{"formula": "BaCu6Ge2S8", "sg": "Pbcm, no. 57", "case": "N(S) center, 4d position, fractional coordinates 0.42, 0.77, 0.25", "xc": "DD-RSH-CAM", "remark": "further charges may be stable", "transition level above valence band (0/-1) [eV]": 0.69, "transition level below conduction band (0/-1) [eV]": 1.90}
{"formula": "c-Si", "case": "H(i) center", "xc": "HSE06", "net spin moment (charge +1) [μB]": 0, "net spin moment (charge -1) [μB]": 0}
{"formula": "NdMoO4Br", "sg": "P-1", "case": "Br on O's site, site 2i at 0.19 0.43 0.7", "xc": "r2SCAN with HSE06 band edges", "remark": "4f levels left out", "transition level above valence band (+1/0) [eV]": 1.65, "transition level below conduction band (+1/0) [eV]": 1.41}
{"formula": "(100)-oriented LaNi2AsN surface", "sg": "Cmcm, no. 63", "case": "terminated by LaNi2AsN over LaNi2AsN", "xc": "r2SCAN", "tensile surface stress averaged over directions [N/m]": 0.9}
{"formula": "MgCd2Se2S", "sg": "Cmc21", "case": "(110) surface, ending in MgCdSeS over MgCdSeS, from the bulk band edges", "xc": "r2SCAN+rVV10", "ionization energy [eV]": 6.32}
{"formula": "Ba2SrTeO6", "sg": "R-3", "case": "Ba vacancy", "xc": "r2SCAN with HSE06 band edges", "remark": "further charges may be stable", "emission width at 300 K (electron capture at charge -1) [eV]": 0.73}
{"formula": "β-Ga2Se3", "case": "Se(Ga) center, 4a position with (x, y, z) = (0.03, 0.25, 0.5)", "xc": "HSE06", "remark": "further charges may be stable", "transition level above valence band (-1/-2) [eV]": 1.99, "transition level below conduction band (-1/-2) [eV]": 0.12, "transition level above valence band (-2/-3) [eV]": 2.08, "transition level below conduction band (-2/-3) [eV]": 0.03}
{"formula": "orthorhombic SnSe", "sg": "Pnma, no. 62", "case": "As(Se) center, in the growth regime where the defect forms most readily", "xc": "r2SCAN+rVV10 with HSE06 band edges", "remark": "further charges may be stable", "formation energy with Fermi level in mid gap [eV]": 0.35}
{"formula": "cerium palladium silicide (CePd2Si2)", "sg": "I4/mmm, no. 139", "case": "Sc at infinite dilution", "xc": "r2SCAN", "remark": "it replaces Ce", "heat of solution at saturation [eV]": 0.19, "change of volume [Å³ per solute atom]": -8.0}
{"formula": "strontium hafnium tin oxide (Sr4Hf3SnO12)", "sg": "P-1, no. 2", "case": "(001) face, terminated by 2 O over HfSn, from the bulk band edges", "xc": "r2SCAN", "ionization energy [eV]": 6.08}
{"formula": "alpha-quartz SiO2", "case": "C(O)–Hf(Si) complex", "xc": "r2SCAN", "remark": "C_O–Hf_Si(+1) may not be converged; the host may rearrange around C_O–Hf_Si(+1)", "transition level above valence band (+1/0) [eV]": 2.08}
{"formula": "(10-1)-oriented C8H12Li2N2O13 surface", "sg": "P21/m, no. 11", "case": "terminated by O over 2 H, from the bulk band edges", "xc": "HSE06", "ionization energy [eV]": 8.05}